First-principles data

PET-OMat-S (machine-learned potential) gives In5GaAs2P4 (P1) a bulk modulus B0 of 56 GPa.
r2SCAN gives the Al_Ta defect in 1T-tantalum(IV) selenide (25% Al-doped, under -3% (0001) epitaxial strain) a density of states within about 0.4 eV of the Fermi energy of 0.272 states/eV per atom.
LDA gives a 2D sheet of S4Se2Sn3 (P-1) (2-layer) a theoretical band gap of 1.0 eV.
PBE gives a (0001)-oriented film of niobium disilicide (thickness ≈ 9 Å, Cr substituted for the outermost Nb) a theoretical band gap of 0.0 eV.
r2SCAN predicts that the 2H-carborundum(10-10) surface (H-terminated 13.3 Å slab) has an E_vac − E_VBM of 5.1 eV.
PBE0@PBE gives a sheet of Mo2TeS3 (Cm) (2 layers) a theoretical band gap of 1.7 eV.
r2SCAN gives the Ni_Ir defect in A15 IrV3 (x_Ni = 25%) an a of 4.735 angstrom, a doped-site bond distance d_avg, averaged over the 12 nearest neighbours of 2.631 angstrom and a relative change in volume per atom of -1.653 %.
PBE predicts that the V_S[0] defect in a sheet of SSeW (simulation box of 36 atoms) (remark: doubtful) has an E_vac − E_VBM of 5.7 eV.
PBE gives the (110) surface of rock-salt PbTe (Fm-3m) (18.2 Å film) an E_vac − E_VBM of 4.5 eV. As measured, PbTe (Fm-3m) has an ionisation energy of 5 eV (sum of gap and electron affinity).
PBE gives BiSeTeTl (R3m) (remark: doubtful: the gap is so narrow that the bands may be inverted) a hole effective mass (harmonic mean over directions) of 0.115 m₀.
WC gives a (110)-oriented film of elemental iron (thickness ≈ 8 Å, Ni substituted for the outermost Fe) a magnetic moment of 1.6 μ_B/atom.
PBE predicts that the Al2AsInP2(11-20) surface (P3m1) (slab thickness = 8.0 Å) (remark: doubtful: it includes the strain energy of another functional's geometry) has a specific surface energy of 0.7 J/m².